Calculated properties

Compound & Case & Method & Remark & Result \\
\hline
Ru-doped Σ9 (114)[1-10] symmetric tilt grain boundary of fcc Cu & 1.08 nm² per solute atom & RPBE & the same calculation in r2SCAN missed its lab check & solute binding energy at the most stable site relative to a substitutional site in bulk Cu, negative if bound -0.11 eV \\
V at the Cu(111)/TiN(111) coincidence interface with Ti-terminated TiN & most compressed Cu site, solute density 1/0.66 nm⁻², coincidence cell 4:3, twist 30°, ε(TiN) = -2.4%, -2.4% & r2SCAN & not checked against measurements; an idealized interface, with no sites tried inside the TiN & dopant or impurity segregation energy, bulk Cu substitutional site as zero (negative if trapped) -0.07 eV \\
Pd at the coincidence interface of Cu(111) with C-terminated 3C-SiC(-1-1-1) & one solute atom per 0.72 nm², matched at 13:9 surface cells, rotated by 13.9°, SiC strained by -1.4% and -1.4% & r2SCAN & not checked against measurements; an idealized interface, with no sites tried inside the SiC & solute binding energy at the most stable site relative to a substitutional site in bulk Cu, negative if bound 0.01 eV \\
Hf solute at the Cu(111)∥BLG coincidence-lattice interface & solute replacing Cu at its most compressed site, area per solute 0.66 nm², 12:13 surface unit-cell matching, misorientation 16.1°, graphene ε = -1.5% / -1.5% & r²SCAN+rVV10 & not checked against measurements; an idealized interface, with no sites tried inside the graphene & dopant or impurity segregation energy, bulk Cu substitutional site as zero (negative if trapped) -0.06 eV \\